Calculations on In substituting for Si in akimotoite (MgSiO3) [R-3] (1 in 8) with WC yield a total magnetization of the cell of 1 μ_B and a largest atomic spin magnetic moment of 0.101 μ_B.
With PBEsol, we obtain for Ti incorporated on the Hf sublattice in HfCoAl$_{2}$ [#123] (substitution level 1/8) (remark: doubtful) a total magnetization of the cell of 1.867 μ_B.
With rev-vdW-DF2, we obtain for Al incorporated on the Si sublattice in TaNiSi [#166] (substitution level 1/8) a density of states N(E) averaged over approximately E$_{F}$ ± 0.4 eV of 0.562 states/eV per atom.
With optPBE-vdW, we obtain for the (1 0 0) surface plane of orthorhombic Li2RuSnO6 (lithium ruthenium tin oxide) [Pnn2] (9.8 Å thick film) (remark: doubtful) an electron work function of 6.40 eV.
Calculations on Mg$_{5}$NiZn$_{4}$ [#123] with PBEsol yield a volume per atom of 16.3 A^3/atom.
With rVV10, we obtain for Fe incorporated on the W sublattice (next to 3 Se and 3 Te) in TaW$_{3}$Se$_{6}$Te$_{2}$ [#187] (substitution level 1/9) a density of states N(E) averaged over approximately E$_{F}$ ± 0.4 eV of 0.361 states/eV per atom, a spin polarization near E$_{F}$ of 21.10 %, a total magnetization of the cell of 1.824 μ_B and a largest atomic spin magnetic moment of 1.494 μ_B.
Calculations on a (001)-cut slab of MoPt$_{2}$ (~12 Å thick) with PBEsol yield an electron work function of 5.57 eV.
Calculations on the (100) surface of Ti$_{3}$In [#59] (slab thickness = 11.8 Å) with MS-PBEl yield a density of states N(E) averaged over approximately E$_{F}$ ± 0.2 eV of 1.103 states/eV per atom.
With HSE06, we obtain for the (110) surface of Zr$_{4}$VCN$_{4}$ [#107] (slab thickness = 6.8 Å) (remark: doubtful: it includes the strain energy of another functional's geometry) an E$_{surf}$ of 1.55 J/m².
Calculations on Cu$_{2}$C$_{3}$S$_{3}$ [#2] with PBEsol+DMFT yield a largest long-lived d-shell local moment in the paramagnetic state of 0.031 μ_B and an instantaneous d-shell moment (maximum over sites) of 0.466 μ_B.
Calculations on a neutral O-site vacancy in NaCd$_{2}$GaO$_{4}$ [#121] (supercell size: 40 atoms) with evGW@r2SCAN yield a computed widest band gap in the vicinity of the Fermi level of 3.168 eV and a computed ε(lowest unoccupied) − ε(highest occupied) of 3.168 eV.
With r2SCAN+rVV10, we obtain for a neutral B-site vacancy (site 1 of 2) in Ba$_{2}$YB$_{2}$O$_{6}$Cl [#11] (48-atom supercell, referenced to the pure elements) (remark: doubtful: it includes the strain energy of another functional's geometry) a defect formation energy of 9.77 eV.